{"compound": "MgZn3Pt6Si2", "space_group": "R3m", "method": "DFT-r2SCAN", "energy of formation [eV/atom]": -0.6}
{"compound": "IrTe5", "space_group": "C2/m", "method": "DFT (LDA)", "remark": "doubtful: it includes the strain energy of another functional's geometry", "energy of formation [eV/atom]": 0.0}
{"compound": "Ag4Al3GaSe8", "space_group": "P1", "method": "DFT-HSE06", "energy of formation [eV/atom]": -0.7}
{"compound": "Cs2KRbMg2Cd2Sb4", "space_group": "Fmm2", "method": "DFT (LDA)", "energy of formation [eV/atom]": -0.5}